First-principles data

pristine RuAl (110) facet, Co atom (bonded to 5 C, and to 2 Al and 2 Ru of the surface) of intact adsorbed CoCp2, 1.00 nm⁻² coverage | r²SCAN+rVV10 (remark: partly dissociated, with a bond stretched by over 18%; may be in another magnetic state; at best metastable, as a reacted form is lower) | shortest Co–C bond length: 1.97 angstrom | Co-C bond length (max): 2.21 angstrom | shortest Co–Al bond length to the surface: 2.42 angstrom | Co-Al bond length to surface (max): 2.49 angstrom | shortest Co–Ru bond length to the surface: 2.66 angstrom | Co-Ru bond length to surface (max): 2.68 angstrom